DFT results

r2SCAN+rVV10 gives MgCa3Te4 (Cmmm, No. 65) a ρ_calc of 4.46 g/cm^3, a formation energy with respect to competing phases of 30 meV per atom and an atomization energy per atom of 3.98 eV/atom.